Simulation summary

[DD-PBE0 on HSE06 geometries] monoclinic ZrO2 (P21/c), Si on Zr's site next to Si on Zr's site, charge +1, spin 1/2, about C1 symmetry, nucleus: Si with 6 O at 1.77 to 1.90 Å, part of the defect, 5.01 Å from the atom with the most spin: site spin magnetisation (Voronoi-cell integration) = 0.000 electrons
[PBEsol on HSE06 geometries] 4H-carborundum, Sc substituting for Si next to Ga substituting for Si, 4H polytype, charge -1, spin 1/2, on the hexagonal site of Si and the quasi-cubic site of Si, about Cs symmetry, nucleus: Sc with 4 C at 2.10 to 2.17 Å, part of the defect, 2.12 Å from the atom with the most spin: site spin magnetisation (Voronoi-cell integration) = 0.101 electrons
[DD-PBE0 on HSE06 geometries] m-hafnium(IV) oxide, Ti substituting for Hf next to In substituting for Hf, charge 0, spin 1/2, about C1 symmetry, nucleus: Hf with 7 O at 2.04 to 2.21 Å, 2.21 Å from the atom with the most spin (remark: a lower, rearranged state exists): site spin magnetisation (Voronoi-cell integration) = -0.011 electrons
[DD-PBE0 on HSE06 geometries] c-elemental silicon, substitutional Pt next to substitutional Ga, charge 0, spin 1/2, about Cs symmetry, nucleus: Pt with 3 Si at 2.33 to 2.35 Å and 1 Ga at 2.50 Å, part of the defect and with the most spin: site spin magnetisation (Voronoi-cell integration) = 0.198 electrons
[HSE06] zinc-blende gallium monophosphide, Cr substituting for Ga, charge -2, spin 5/2, about Td symmetry, nucleus: Cr with 4 P at 2.40 Å, part of the defect and with the most spin: site spin magnetisation (Voronoi-cell integration) = 4.261 electrons, spin-up minus spin-down s occupation in the atom's PAW sphere = 0.039 electrons, N_p↑ − N_p↓ in the atom's PAW sphere = 0.076 electrons, d-orbital spin population in the atom's PAW sphere = 3.744 electrons
[PBEsol on HSE06 geometries] tetragonal rutile tin(IV) oxide, Cd substituting for Sn, charge +1, spin 3/2, about C1 symmetry, nucleus: Sn with 6 O at 2.06 to 2.07 Å, 3.92 Å from the atom with the most spin, mean of 2 alike (remark: another electronic state than HSE06's): site spin magnetisation (Voronoi-cell integration) = -0.001 electrons
[PBEsol on HSE06 geometries] wurtzite aluminium nitride (P63mc), Zr substituting for Al, charge 0, spin 1/2, about Cs symmetry, nucleus: Zr with 5 N at 2.06 to 2.74 Å, part of the defect and with the most spin: site spin magnetisation (Voronoi-cell integration) = 0.528 electrons
[HSE06] hafnium zirconate (HfZrO4) (Pc), Ga substituting for Hf next to Al substituting for Zr, polar orthorhombic phase, Hf and Zr in alternate (001) planes, charge -1, spin 1/2, about C1 symmetry, nucleus: Hf with 7 O at 2.02 to 2.27 Å, 3.23 Å from the atom with the most spin (remark: this charge is never the stable one): site spin magnetisation (Voronoi-cell integration) = -0.002 electrons, d-orbital spin population in the atom's PAW sphere = -0.002 electrons
[DD-PBE0 on HSE06 geometries] alpha-aluminum(III) oxide, Re substituting for Al, charge +1, spin 3/2, about C3 symmetry, nucleus: Al with 6 O at 1.85 to 1.98 Å, 3.53 Å from the atom with the most spin, mean of 3 alike: site spin magnetisation (Voronoi-cell integration) = 0.004 electrons
[HSE06] germanium-I, H interstitial defect, at the measured lattice, charge 0, spin 1/2, about D3d symmetry, nucleus: Ge with 4 Ge at 2.43 to 2.45 Å, 5.92 Å from the atom with the most spin, mean of 6 alike (remark: this charge is never the stable one; probably depends on the cell's size): site spin magnetisation (Voronoi-cell integration) = 0.014 electrons, spin-up minus spin-down s occupation in the atom's PAW sphere = 0.005 electrons, N_p↑ − N_p↓ in the atom's PAW sphere = 0.004 electrons
[DD-PBE0 on HSE06 geometries] zinc-blende gallium monoarsenide, missing Ga atom next to an As-on-Ga antisite defect, charge 0, spin 1/2, about C1 symmetry, nucleus: As with 3 Ga at 2.42 to 2.45 Å, 3.66 Å from the atom with the most spin (remark: probably depends on the cell's size): site spin magnetisation (Voronoi-cell integration) = 0.039 electrons